First-principles data

r2SCAN meta-GGA run on InAuTi4C2 [No. 187] (remark: doubtful: the average over energy may be far from the value at the Fermi level itself, and can even change the other way) finished: density of states within about 0.2 eV of the Fermi level = 0.667 states/eV per atom
r²SCAN0 run on BeK2Rb2AsP [No. 160], -2% uniaxial strain along [11-20] finished: calculated band gap = 2.33 eV
HSE12 run on Ga2AlP2As [Imm2], +1% biaxial strain in the (010) plane finished: calculated smallest direct gap = 2.777 eV
r2SCAN meta-GGA run on MgO [No. 176] finished: bulk modulus = 102 GPa; vs expt.: MgO (periclase, Fm-3m): bulk modulus = 160.3 GPa
DFT (PBEsol) run on AgInGa4S4Se4 [P-42m], +1.5% shear strain between [110] and [001] finished: energy relative to the unstrained cell = 0.317 meV/atom, shear stress = 0.289 GPa
DFT-LDA run on L12 TiPt3 [Pm-3m] (remark: without LO-TO splitting) finished: top optical phonon = 181 cm-1
LAK run on Bi2IrLiO6 [No. 146], -3.6% biaxial strain in the (11-20) plane finished: density of states within about 0.2 eV of the Fermi level = 0.452 states/eV per atom
HSE12s run on Sn8Cu2AuIn [No. 139] finished: density of states within about 0.4 eV of the Fermi level = 0.382 states/eV per atom
HSE06 hybrid DFT run on AuScGe [No. 216], -1.6% uniaxial strain along [111] finished: calculated smallest direct gap = 1.213 eV
PET-MAD-S 1.6 (machine-learned potential) run on ordered Cd0.75Hg0.25Se0.5S0.25Te0.25 [No. 8] finished: shear modulus (Hill average) = 14.01 GPa, Young's modulus (Hill average) = 38.15 GPa, highest zone-centre vibration of the computed cell = 245.4 cm⁻¹, energy of mixing from Cd3HgSe3Te and Cd3HgS3Te in the Cm structure = -0.211 meV/atom, Poisson's ratio (Hill average) = 0.361, longitudinal speed of sound in a polycrystal = 3.278 km/s
PET-OMat-S (machine-learned potential) run on PtMn2W [No. 123], +0.8% uniaxial strain along [110] (remark: without LO-TO splitting) finished: top optical phonon = 239 cm-1
r2SCAN meta-GGA run on Ti2HfGeC4 [No. 156] finished: volume = 13.4 Å³/atom